DFT results

* diamond-cubic Ge in Fd-3m, Ga on Ge's site next to a vacancy of Ge, at the measured lattice, charge 0, spin 1/2, about Cs symmetry, nucleus: Ge with 3 Ge at 2.47 to 2.48 Å, with the most spin: PBEsol on HSE06 geometries (remark: sensitive to the k-mesh; rough, as it's sensitive to the k-mesh; the isotropic part lacks core polarization) isotropic ⁷³Ge hyperfine coupling a -122 MHz, axial ⁷³Ge hyperfine coupling b (A∥ = a + 2b) -8.53 MHz
* argutite (GeO₂), aluminum–silicon complex (Al(Ge)–Si(Ge)), charge 0, spin 1/2, about Cs symmetry, nucleus: Ge with 6 O at 1.83 to 2.02 Å, 2.02 Å from the atom with the most spin: r2SCAN on HSE06 geometries (remark: the isotropic part lacks core polarization) isotropic ⁷³Ge hyperfine coupling a 6.96 MHz, axial ⁷³Ge hyperfine coupling b (A∥ = a + 2b) 0.26 MHz